MoF5* + Si* → MoF4* + SiF* at the Si-terminated (110) facet of Mo3Si with 8.9 Si per nm² already preadsorbed, A = 1.35 nm²
functional: harmonic transition-state theory on r²SCAN+rVV10//rev-vdW-DF2
remark: the same calculation in rev-vdW-DF2 missed its lab check on clean surfaces' barriers; only an estimate, as no saddle converged; may be too fast, as any rise to the separated fragments isn't counted
log10 of the forward rate constant in s⁻¹ (200 °C, per site at unit coverages): 6.3
log10 of the forward rate constant in s⁻¹ (300 °C, per site at unit coverages): 7.6
log10 of the forward rate constant in s⁻¹ (400 °C, per site at unit coverages): 8.5

Mn on the Si site at the Σ3 (112)[1-10] symmetric tilt GB in CaF₂-type CoSi2, solute coverage of 2.89 nm⁻²
functional: LDA + Landauer transport
remark: the same calculation in r2SCAN missed its lab check on pure metals' clean boundaries; what a magnetic solute adds depends strongly on the functional; may not be converged
specific resistance of one spin channel alone (spin up): 4.11 fΩ m²
specific resistance of one spin channel alone (spin down): 3.90 fΩ m²

Cl-terminated Ge(001)-(2×1) except at the reaction site, reaction I* + H* → HI(g) (recombinative desorption) at the two atoms of one dimer (Ge-I and Sn-H), surface supercell of 2.56 nm²
functional: r²SCAN+rVV10
remark: not checked against measurements
reaction energy (to the separated products): 1.84 eV
reaction energy (to the adsorbed products, before desorption): 1.03 eV
desorption energy of the gaseous product: 0.81 eV

rhombohedral perovskite lanthanum aluminate, N_O-Hf_Al associate, charge +2, C1 symmetry, local vibrational mode: the only one found about its light atoms
functional: DFT-r2SCAN
share of the mode's kinetic energy (on the defect's N): 0.55
share of the mode's kinetic energy (on an O 1.53 Å from the defect's N): 0.12
share of the mode's kinetic energy (on a nearby O): 0.07
share of the mode's kinetic energy (on an Al 1.90 Å from the defect's N): 0.06
angle of the motion from the c axis (for the defect's N): 45 degrees

interstitial H near the interface of amorphous Y2O3 on amorphous SiO2, 5.0 Å into the amorphous Y2O3 from interface 1, bonded to 1 O at charge +2, bonded to 3 Y at charge -1
functional: DFT-r2SCAN
remark: one site in one model; shallow levels aren't counted; includes a wider rearrangement of the stack; probably a metastable form; its depth differs with its charge
stable charge with the Fermi level at the VBM of amorphous Y2O3: 1 e
stable charge with the Fermi level at the CBM of amorphous Y2O3: -1 e

alpha-alumina (space group R-3c), Ag_Al, charge -1, spin 1/2, about C1 symmetry, nucleus: Al with 6 O at 1.82 to 2.01 Å, 2.83 Å from the atom with the most spin
functional: DD-PBE0 on HSE06 geometries
remark: the isotropic part lacks core polarization
isotropic ²⁷Al hyperfine coupling a: -5.21 MHz
axial ²⁷Al hyperfine coupling b (A∥ = a + 2b): 0.53 MHz

surface reaction CH3NC(CH3)NCH2_ads → CH3NC(CH3)NCH_ads + H_ads on RuAl(110), Al/Ru termination
functional: harmonic transition-state theory on RPBE//rev-vdW-DF2
log10 of the forward rate constant in s⁻¹ (200 °C): 12.9
log10 of the forward rate constant in s⁻¹ (300 °C): 13.0
log10 of the forward rate constant in s⁻¹ (400 °C): 13.0
log10 of the backward rate constant in s⁻¹ (300 °C, per site at unit coverages): 7.5
log10 of the reaction probability per collision from the gas (300 °C): 0.0

cubic boron phosphide, Ru_B, q = +1
functional: PBEsol (partly with r²SCAN force constants) + T-matrix
remark: not checked against measurements; from a small supercell, whose images affect the defect strongly
lowest resonant phonon-scattering frequency (sharp or broad, from the scattering phase shifts): 3.7 THz

wurtzite GaN (space group P63mc), Cd on Ga's site next to In on Ga's site, charge +1, spin 1, about C1 symmetry, nucleus: N with 3 Ga at 1.93 to 1.95 Å and 1 Cd at 2.20 Å, 3.54 Å from the atom with the most spin
functional: PBEsol on HSE06 geometries
isotropic ¹⁴N hyperfine coupling a: 2.71 MHz
axial ¹⁴N hyperfine coupling b (A∥ = a + 2b): 3.89 MHz
quadrupole coupling eQVzz/h of ¹⁴N: 0.53 MHz
net spin on the atom (in its Voronoi cell): 0.202 electrons

zinc-blende silicon carbide, Cu_Si, 3C polytype, charge +1, spin 1, about C3v symmetry, nucleus: C with 3 Si at 1.87 to 1.89 Å and 1 Cu at 2.00 Å, 2.0 Å from the atom with the most spin, mean of 3 alike
functional: r²SCAN on HSE06 geometries
net spin on the atom (in its Voronoi cell): 0.343 electrons

monoclinic zirconia, Tc_Zr, charge +1, spin 1, about C1 symmetry, nucleus: Tc with 7 O at 1.92 to 2.17 Å, part of the defect and with the most spin
functional: PBEsol on HSE06 geometries
remark: not checked against measurements
quadrupole coupling eQVzz/h of ⁹⁹Tc: -26.6 MHz

InGaZnO4 (R3m) with [Nb_In] = 7.7×10²⁰ cm⁻³ (6.25% of all In sites), Ga/Zn layer-ordered crystal, charge-neutral dopants repeated periodically, cell at the pristine-host r2SCAN lattice, dopant site 3m, spin-orbit omitted
functional: TASK on r²SCAN geometries
remark: not checked against measurements; another form is close in energy, and other methods may prefer it; dopant states pin the Fermi level, so the carrier count is an estimate
calculated mean energy of the majority-spin Nb d level in the gap (above the valence band edge): 2.60 eV
calculated bottom of the majority-spin Nb d level in the gap (above the valence band edge): 2.52 eV
calculated top of the majority-spin Nb d level in the gap (above the valence band edge): 2.75 eV
filling of the majority-spin Nb d level in the gap: 100 %
share on Nb of the majority-spin Nb d level in the gap: 77 %

diffusion of the pair of substitutional O and a vacancy on N sites along the (10-13) twin boundary in WC-type TaN
functional: RPBE
remark: not checked against measurements
migration barrier (along [1-210]): 2.36 eV
migration barrier (along [30-3-2]): 4.76 eV
migration barrier in the easiest direction minus the bulk's: -1.16 eV
migration barrier in the easiest direction minus the bulk's, plus the segregation energy: -5.07 eV

diamond-cubic Ge (space group Fd-3m), Na on Ge's site, charge -3, Na relaxed off the site, like an interstitial beside a vacancy, no free-carrier scattering
functional: HSE06 (partly with r²SCAN force constants) + T-matrix and Boltzmann transport
remark: the same calculation in r2SCAN missed its lab check on dopants that give free carriers; from a small supercell, whose images affect the defect strongly; rough, as an atom is too loosely held to be harmonic
threshold defect concentration (lowering the lattice thermal conductivity at 300 K by 10%): 3.5e+18 cm⁻³
threshold defect concentration (lowering the lattice thermal conductivity at 300 K by 50%): 5.5e+19 cm⁻³

InGaZnO4 (space group P2/m), Hf on In's site next to Li on Zn's site, Ga and Zn ordered in rows, charge +1, spin 1/2, on the In site with 6 O at a mean 2.19 Å, about C1 symmetry, nucleus: Zn with 4 O at 1.93 to 1.98 Å, 2.52 Å from the atom with the most spin
functional: DD-PBE0 on HSE06 geometries
remark: the isotropic part lacks core polarization
isotropic ⁶⁷Zn hyperfine coupling a: -17.4 MHz
axial ⁶⁷Zn hyperfine coupling b (A∥ = a + 2b): 1.92 MHz

amorphous mixed oxide of indium, gallium and zinc in the atomic proportions 1:2:1, O atom (neighbours Ga at 1.83 Å (which has 4 O), Ga at 1.90 Å (3 O), In at 2.22 Å (6 O); 3.27 Å from the defect) at an O vacancy holding one H (charge 0; as H on metal; the missing O was bonded to 1 In, 1 Ga and 1 Zn; nearest metals Ga at 1.8 Å, Zn at 2.2 Å, In at 2.5 Å, Zn at 3.2 Å and Ga at 3.2 Å)
functional: HSE06 on r²SCAN geometries
remark: not checked against measurements; a learned potential made the glass; this form is never the stable one in HSE06
isotropic ¹⁷O hyperfine coupling: -93.0 MHz
principal ¹⁷O hyperfine value (smallest in size): -82.0 MHz
principal ¹⁷O hyperfine value (middle in size): -82.0 MHz
principal ¹⁷O hyperfine value (largest in size): -114 MHz

gaseous Ni(CO)2, name: dicarbonylnickel
functional: binary-encounter-Bethe (BEB) theory on G0W0 levels//ωB97X-D3(BJ)
remark: not checked against measurements
total electron-impact ionization cross section at 8 eV: 0.0246 Å²
total electron-impact ionization cross section at 10 eV: 0.533 Å²
total electron-impact ionization cross section at 12 eV: 1.06 Å²
total electron-impact ionization cross section at 15 eV: 1.75 Å²
total electron-impact ionization cross section at 20 eV: 3.42 Å²
total electron-impact ionization cross section at 30 eV: 6.36 Å²

adsorbed CH3NC on the Ni-terminated δ-phase Ni2Si(100) slab (lattice parameters b < a < c) with a preadsorbed Si coverage of 15.3 nm⁻², A = 1.05 nm²
functional: r²SCAN+rVV10//rev-vdW-DF2
remark: the same calculation in rev-vdW-DF2 missed its lab check on clean surfaces
formation energy (against CH4(g), NH3(g) and H2(g)): 3.07 eV
change in adsorption energy from the clean surface (positive if weaker): 0.40 eV

a-Ga-Zn-O (cation ratio Ga:Zn = 5:1), Ga atom (bonded to 4 O; to 5 O without the defect; 2.18 Å from the defect) at an O vacancy (charge +2; the missing O was bonded to 3 Ga; nearest metals Ga at 2.2 Å, Ga at 2.5 Å, Ga at 2.6 Å, Ga at 3.1 Å and Zn at 3.1 Å)
functional: LAK on r²SCAN geometries
remark: such values missed their lab check; a learned potential made the glass
quadrupole coupling C_Q of ⁷¹Ga: -29.6 MHz

amorphous mixed oxide of indium, gallium and zinc in the atomic proportions 4:1:1, Ga atom (bonded to 4 O; 3.53 Å from the defect) at interstitial H (charge -1; as H on metal; nearest metals In at 1.9 Å, In at 2.0 Å, In at 2.7 Å, In at 2.9 Å and In at 3.5 Å)
functional: HSE06 on r²SCAN geometries
remark: such values missed their lab check; a learned potential made the glass; usually not the lowest form at this charge
quadrupole coupling C_Q of ⁷¹Ga: 10.0 MHz

clean Pt(111), C atom (in C4H10AlO; bonded to 3 H and C; one of 2 alike) of the adsorbed product of the step AlMe2(OiPr) → AlMe(OiPr)* + Me*, surface coverage 0.94 nm⁻²
functional: PBEsol ΔSCF on r²SCAN+rVV10 geometries
remark: its lab check passed, but had no case like this; the program warned about the relaxation's electronic state; the product may have lower forms
core-level C 1s binding energy (from the Fermi level, calibrated to one measured line): 283.92 eV

ZrSiO4 (space group I41/amd), Re on Zr's site
functional: DFT-HSE06
remark: spin-orbit coupling matters here, and is left out; less sure for a partly filled d or f shell; a charge may not be stable; the carriers may be the host's own; the host's gap may be too narrow
transition level above valence band (-2/-3): 6.30 eV
transition level below conduction band (-2/-3): 0.15 eV

polar orthorhombic (Pca21) HfO2 with Ba on 3.12% of the cation sites and Ta on 6.25% of the cation sites, stress-free, one quasi-random Hf29Ta2BaO64 cell
functional: DFT-HSE06
remark: not checked against measurements
mean optical permittivity: 4.46

clean Au(111), ordered monolayer of the phosphonic acid C12H11O3P (R-PO(OH)2 → RPO3H* + ½ H2, R = biphenyl-4-yl)
functional: optB88-vdW on rev-vdW-DF2 geometries
remark: this kind of calculation missed its lab check; without the herringbone reconstruction
packing density with the lowest energy per molecule (out of 3.43, 3.92 and 4.58): 4.58 molecules/nm²